{"compound": "α-cristobalite SiO2(101) with 4.9 single silanols per nm²", "system": "band of the O-H stretch of weakly hydrogen-bonded OH bonded to Si (the 3rd highest in wavenumber of 3 such; one mode per cell) at the reacting site after the step Hf-O-H* + ZrCl4 → Hf-O-ZrCl3* + HCl (earlier: HfCl4 binds at O-H and loses Cl as HCl, then H2O replaces the grafted group's Cl with OH, releasing HCl (three times)), 1.6 nm² cell", "method": "GGA-PBEsol", "remark": "not checked against measurements; the product may have lower forms; rough, from few k-points", "sum of the two in-plane components of the infrared intensity per cell [km/mol]": 290}